Calculated properties

Within r2SCAN meta-GGA, the (11-20) Cu2Ga2MgSr surface (P-3m1, #164) (8.5 Å thick film) is found to have an electron work function of 3.66 eV.
Co4FeNi8 (C2/m, #12) was studied in EAM (force field), where its mean atomic volume equals 11.0 Å³ per atom.
the (110) Hf3Rh2Zr surface (P4/mmm, #123) (9.2 Å thick film) was studied in BEEF-vdW, where its density of states within about 0.2 eV of the Fermi energy equals 0.814 states/eV per atom.
A film with its surfaces parallel to the (001) planes of Au2Ni4Sn7 (roughly 8 angstroms thick, using the ordered phase's crystallographic axes) was studied in HSEsol, where its density of states within about 0.2 eV of the Fermi energy equals 0.490 states/eV per atom.
The (100) surface of Ga2BN2P (Imm2) (9.6 Å film) was studied in HISS, where its calculated band-gap energy equals 2.98 eV.
Al4GaInSe6 (Cm, #8) was studied in rev-vdW-DF2, where its enthalpy of formation equals -0.67 eV atom⁻¹.
Within HSE06 hybrid DFT, Cu4Pd4Pt (I4/mmm, #139) is found to have a calculated band-gap energy of 0.00 eV.
Within rigid-ion Morse (force field), Mg4O12TiZr3 (P-1, #2) is found to have a mean atomic volume of 11.2 Å³ per atom.
Within HSE06 hybrid DFT, the (100) surface of ScHfSn (P4/nmm) (6.3 Å film) is found to have a density of states within about 0.2 eV of the Fermi energy of 0.744 states/eV per atom.
A gold atom occupying a silicon lattice site (Au(Si)) in 1T-SiTe2 (P-3m1, #164) (11.1% Au substitution) was studied in r2SCAN+rVV10, where its density of states within about 0.4 eV of the Fermi energy equals 0.342 states/eV per atom.
A cobalt atom occupying a niobium lattice site (Co(Nb)) (3-fold site) in hexagonal perovskite Ba5Nb4O15 (substituted fraction x = 1/4) was studied in r2SCAN meta-GGA, where its calculated widest band gap in the vicinity of the Fermi level equals 1.001 eV and its calculated E_gap (HOMO-LUMO) equals 0.000 eV. In experiments on undoped Ba5Nb4O15 (P-3m1), the band gap is 3.8 eV.
Within DFT (PBEsol), Li5AgV2S6Se2 (Cm) is found to have an onset of the high-absorption region (α ≥ 10/μm) of 2.232 eV, a reflectivity R(λ = 589 nm) of 21.83 %, a real part of the complex refractive index at 589 nm of 2.715, an optical constant k at λ = 589 nm of 0.304, a real part of the complex refractive index at 193 nm of 1.780 and an optical constant k at λ = 193 nm of 0.719.
the (110) AgRhTi4 surface (P4/mmm, #123) (6.4 Å thick film) was studied in r2SCAN+rVV10, where its density of states within about 0.2 eV of the Fermi energy equals 1.466 states/eV per atom.
A tin atom occupying a platinum lattice site (Sn(Pt)) (site 3 of 3) in tetragonal AlPt3 (P4/mbm, #127) (substituted fraction x = 1/24) was studied in r2SCAN meta-GGA (remark: doubtful: a label or description may not fit the structure that was computed), where its ⟨d⟩ from the doped site to its 12 NNs equals 2.830 Å.
the (010) Br3FeTl surface (Pnma, #62) (3.8 Å thick film) was studied in HSE06 hybrid DFT, where its magnetic moment per atom equals 0.80 μ_B/atom.
Within HSE06 hybrid DFT, an indium atom occupying a cadmium lattice site (In(Cd)) (site 4 of 4) in Cd4Se3Te3Zn2 (P3m1, #156) (substituted fraction x = 1/12) is found to have a calculated widest band gap in the vicinity of the Fermi level of 0.636 eV and a calculated E_gap (HOMO-LUMO) of 0.000 eV.